First-principles data

Q: What does DFT (PBE) give for WTa3S7Se [P3m1] (remark: doubtful)?
A: The mean density of states in a window of roughly ±0.4 eV centred on EF is 0.474 states/eV per atom.

Q: What does PW91 give for 312 MAX phase Ti3C2Ge (remark: doubtful: the average over energy may be far from the value at the Fermi level itself, and can even change the other way)?
A: The mean density of states in a window of roughly ±0.4 eV centred on EF is 0.311 states/eV per atom.

Q: What does DFT-LDA give for tantalum niobium tungsten sulfide (TaNbW2S8) [Pmm2] (+4.5% biaxial strain in the (010) plane, other dimensions held) (remark: doubtful)?
A: The mean density of states in a window of roughly ±0.4 eV centred on EF is 0.402 states/eV per atom.

Task: estimate the DFT (PBE) result for cobalt nickel silicide (Co3Ni2Si10) [Immm] (+3.6% shear strain between [001] and [100]) (remark: doubtful: the average over energy may be far from the value at the Fermi level itself, and can even change the other way).
Answer: mean density of states in a window of roughly ±0.4 eV centred on EF 0.224 states/eV per atom

Q: What does DFT (PBE) give for In4Al2N3Sb3 [P3m1]?
A: The mean density of states in a window of roughly ±0.4 eV centred on EF is 0.202 states/eV per atom.

Task: estimate the DFT (PBE) result for Nb2MoRu9 [P4/mmm] (at 6 GPa).
Answer: mean density of states in a window of roughly ±0.4 eV centred on EF 1.033 states/eV per atom

Q: What does DFT (PBE) give for the Ag-Cu-Sn compound Ag3Cu3Sn2 [Amm2] (+1% uniaxial strain along [010])?
A: The mean density of states in a window of roughly ±0.4 eV centred on EF is 0.265 states/eV per atom, the strain energy is 0.280 meV atom⁻¹ and the uniaxial stress (+ tensile, − compressive) is 0.571 GPa.

Task: estimate the PBE+D3(BJ) result for WSTe [Pm] (-1% uniaxial strain along [010]).
Answer: mean density of states in a window of roughly ±0.4 eV centred on EF 0.306 states/eV per atom, strain energy 0.990 meV atom⁻¹ and uniaxial stress (+ tensile, − compressive) -1.377 GPa

Task: estimate the DFT (PBE) result for ruthenium tantalum oxide (RuTa3O8) [Cmmm].
Answer: mean density of states in a window of roughly ±0.4 eV centred on EF 0.190 states/eV per atom

Q: What does WC give for ruthenium cobalt palladium silicide (RuCo2PdSi8) [R3m]?
A: The mean density of states in a window of roughly ±0.4 eV centred on EF is 0.340 states/eV per atom.

Task: estimate the DFT (PBEsol) result for CdNi3O4 [C2/m] (+1.5% shear strain between [100] and [001]).
Answer: mean density of states in a window of roughly ±0.4 eV centred on EF 0.353 states/eV per atom, maximum local spin moment 1.440 Bohr magnetons, strain energy 0.124 meV atom⁻¹ and shear stress τ 0.246 GPa

Task: estimate the DFT-LDA result for Ti4S5Se3 [P3m1] (P3m1 order with 30% unlike pairs).
Answer: mean density of states in a window of roughly ±0.4 eV centred on EF 0.442 states/eV per atom